First-principles data

Q: What does r2SCAN+rVV10 give for GeSb6S10 (R-3m) (+3% biaxial strain in the (0001) plane, other dimensions held)?
A: The E_strained − E_unstrained is 16.67 meV per atom and the mean biaxial stress (tension positive) is 3.606 GPa.

Task: estimate the PET-MAD-S 1.6 (machine-learned potential) result for tetragonal LuB₂C₂ (P4/mbm, No. 127) (+4.5% shear strain between [110] and [001]).
Answer: E_strained − E_unstrained 4.103 meV per atom and shear stress τ 3.012 GPa

Q: What does PET-OMat-S (machine-learned potential) give for rhombohedral CdAg₂AuSc₄ (R-3m, No. 166) (+2% uniaxial strain along [0001])?
A: The E_strained − E_unstrained is 2.843 meV per atom and the longitudinal stress in uniaxial tension (+) or compression (−) is 2.157 GPa.

Task: estimate the r²SCAN result for tetragonal NbZnAgO₄ (I-4, No. 82) (+1.5% biaxial strain in the (001) plane, other dimensions held).
Answer: E_strained − E_unstrained 2.053 meV per atom and mean biaxial stress (tension positive) 1.577 GPa

Q: What does GGA-PBEsol give for LaSeF (P63/mmc) (+1% biaxial strain in the (0001) plane)?
A: The E_strained − E_unstrained is 2.471 meV per atom and the mean biaxial stress (tension positive) is 2.045 GPa.

Q: What does MACE-MPA-0 (machine-learned potential) give for tetragonal Ni₃Pt₂CoSi₆ (P4mm, No. 99) (+1% uniaxial strain along [110])?
A: The E_strained − E_unstrained is 0.882 meV per atom and the longitudinal stress in uniaxial tension (+) or compression (−) is 2.224 GPa.

Task: estimate the PET-OMat-S (machine-learned potential) result for orthorhombic WRuO₅ (Amm2, No. 38) (-0.75% biaxial strain in the (100) plane).
Answer: E_strained − E_unstrained 2.042 meV per atom and mean biaxial stress (tension positive) -3.426 GPa

Task: estimate the PET-OMAD-S+D3(BJ) (machine-learned potential) result for monoclinic Zn₄Cd₂S₂TeSe₃ (Cm, No. 8) (+1% uniaxial strain along [001]).
Answer: E_strained − E_unstrained 0.438 meV per atom and longitudinal stress in uniaxial tension (+) or compression (−) 0.618 GPa

Q: What does r²SCAN give for InAl2GaSb3As (Pm) (+2% biaxial strain in the (001) plane)?
A: The E_strained − E_unstrained is 7.656 meV per atom and the mean biaxial stress (tension positive) is 2.053 GPa.

Q: What does r2SCAN-L give for beta-HgS (F-43m) (-3.6% uniaxial strain along [111])?
A: The E_strained − E_unstrained is 5.584 meV per atom and the longitudinal stress in uniaxial tension (+) or compression (−) is -1.765 GPa.

Task: estimate the r²SCAN result for CaGe4O9 (C2) (+1% biaxial strain in the (010) plane, other dimensions held).
Answer: E_strained − E_unstrained 1.953 meV per atom and mean biaxial stress (tension positive) 3.104 GPa

Task: estimate the MACE-MPA-0 (machine-learned potential) result for Sr2RuAlO6 (Fm-3m) (+1% biaxial strain in the (001) plane) (remark: not the ground state).
Answer: E_strained − E_unstrained 1.853 meV per atom and mean biaxial stress (tension positive) 2.471 GPa

Q: What does r²SCAN give for LaY2O4 (Cmcm) (-0.75% biaxial strain in the (001) plane)?
A: The E_strained − E_unstrained is 1.463 meV per atom and the mean biaxial stress (tension positive) is -2.078 GPa.

Q: What does MACE-MPA-0 (machine-learned potential) give for orthorhombic NiFe₇ (Pmmm, No. 47) (-2.25% biaxial strain in the (001) plane, other dimensions held)?
A: The E_strained − E_unstrained is 17.70 meV per atom and the mean biaxial stress (tension positive) is -10.96 GPa.

Q: What does PET-OMat-S (machine-learned potential) give for full-Heusler AlCo₂Mn (+1.5% biaxial strain in the (001) plane)?
A: The E_strained − E_unstrained is 4.675 meV per atom and the mean biaxial stress (tension positive) is 4.271 GPa.

Q: What does MACE-MPA-0 (machine-learned potential) give for PX-phase lead titanate (-3.6% uniaxial strain along [001])?
A: The E_strained − E_unstrained is 7.719 meV per atom and the longitudinal stress in uniaxial tension (+) or compression (−) is -4.311 GPa.